Computed values

HSE06 predicts that the (11-20) surface of SrHOBr (P63mc) (4.1 Å film) has a computed minimum vertical band gap of 5.497 eV.

PBEsol predicts that RbAuSeS2 (C2/c, monoclinic) has a lowest zone-center optical phonon frequency (negative if imaginary) of 22.58 cm^-1.

r²SCAN+D3(BJ)-ATM+SOC gives Ga substituting for Al (3-fold site) in BaSr4InAl5 (P-6m2) (1 in 20) an energy of substitution of -0.6 eV.

r2SCAN gives vanadium incorporated on the Ru sublattice in NbRu2Al (Fm-3m, cubic) (substituted fraction x = 1/16) a DOS within ~0.4 eV of E_F of 0.102 states/eV per atom, a spin polarization ratio near the Fermi energy of -20.44 %, a total spin moment m_s of the cell of 2.993 μB and a largest atomic spin magnetic moment of 2.130 μB.

rVV10 gives a sheet of Mn2CoO6 (C2/m) (1 layer) (remark: not the ground state) an energy of cleavage of 0.4 J/m².

rev-vdW-DF2 gives the (010) facet of CsPdBr3 (C2/m, monoclinic) (film 21.4 angstroms in thickness) (remark: doubtful: it includes the strain energy of another functional's geometry) a γ_surf of 0.1 J/m².

PBEsol predicts that a neutral native O interstitial in Rb4IrO4 (C2/m, monoclinic) (supercell of 36 atoms) (remark: doubtful: the moment doesn't fit the electron count, so bands are partly filled on this k-mesh) has a computed largest energy gap near the Fermi level of 0.329 eV and a computed gap between the highest occupied and lowest unoccupied levels of 0.000 eV.

HSE06 gives Na2PdH4 (I4/mmm, tetragonal) a computed electronic band gap of 3.5 eV.

r2SCAN gives a neutral Ga-on-Pt antisite defect (site 1 of 3) in Ca2MnPt4Ga3 (P-4m2, tetragonal) (supercell of 30 atoms) a DOS within ~0.4 eV of E_F of 0.422 states/eV per atom, a spin polarization ratio near the Fermi energy of -7.10 %, a total spin moment m_s of the cell of 13.22 μB and a largest atomic spin magnetic moment of 4.125 μB.

PBEsol predicts that CdZn2Se2Te (P3m1) has a lowest zone-center optical phonon frequency (negative if imaginary) of 33.55 cm^-1.

MEAM (force field) gives Ni2MnFe (P4/mmm, tetragonal) a V/N of 12 A^3/atom.

HISS gives a (110)-cut slab of Mn4FePtNi4 (thickness: approx. 9 Å, indexing: ordered cell, substitution: Co for outermost Mn) a workfunction of 3.9 eV.

r2SCAN predicts that the (100) facet of Sn3Ge2Si (I-4m2, tetragonal) (6.5 Å layer with hydrogen surface passivation) has a VBM depth below vacuum of 4.8 eV.

LDA gives Cd incorporated on the In sublattice (next to 2 Hg and 4 Te) in In2HgTe2 (P-1, triclinic) (substituted fraction x = 1/12) a DOS within ~0.4 eV of E_F of 0.346 states/eV per atom.

PBEsol+DMFT predicts that the (100) facet of VGe2 (I4/mmm, tetragonal) (film 4.9 angstroms in thickness) has a maximum PM-phase persistent d-shell moment of 0.542 μB, a highest instantaneous on-site magnetic moment of the d electrons of 1.981 μB and a mass enhancement factor of 1.415.

PBEsol predicts that the (001) facet of MgPd2As (Pnma, orthorhombic) (film 14.0 angstroms in thickness) has a DOS within ~0.2 eV of E_F of 0.412 states/eV per atom.

PBEsol gives Ga5Al3N8 (R3m) a lattice parameter along the a axis of 3.149 angstrom and a unit cell dimension c of 61.72 angstrom.

GAM predicts that Hf5RuRh4 (P4/mmm, tetragonal) has a DOS within ~0.2 eV of E_F of 0.764 states/eV per atom.

PBEsol predicts that Ge incorporated on the N sublattice in Lu2C3N6 (R32, rhombohedral) (substituted fraction x = 1/18) has an energy of substitution of 4.3 eV.

PET-OMat-S (machine-learned potential) predicts that the neutral S vacancy (next to 1 Hg, 2 Mg and 1 Zn) in Mg2HgZn3S6 (Cm, monoclinic) (36-atom cell, chemical potentials of the pure elements) has an E_f of 2.1 eV.

PET-OMAD-S (machine-learned potential) predicts that CdAl4AsP3S (Pm, monoclinic) has a B_0 of 75 GPa.

PBEsol predicts that Sb incorporated on the Sn sublattice in L12 Pt3Sn (Pm-3m, cubic) (substituted fraction x = 1/8) has a DOS within ~0.4 eV of E_F of 0.345 states/eV per atom.

HSE06 predicts that Si incorporated on the In sublattice in Ag2BiInS4 (Pmn21, orthorhombic) (substituted fraction x = 1/4) (remark: doubtful: it includes the strain energy of another functional's geometry) has an energy of substitution of 0.4 eV.

PBEsol gives the (010) facet of Y2ScAlO6 (P21/c, monoclinic) (film 8.3 angstroms in thickness) an EA of 2.6 eV.